DFT results

At the LDA level, the (110) surface of Sc4Zr5 (space group I4/mmm) (13.5 Å film) (remark: doubtful: it includes the strain energy of another functional's geometry) shows a surface energy of 1.38 J/m2.
At the GGA-PBEsol level, the (0 0 1) facet of Ni₄CuSe₈ (space group #216) (4.9 Å film) shows a surface energy of 0.34 J/m2.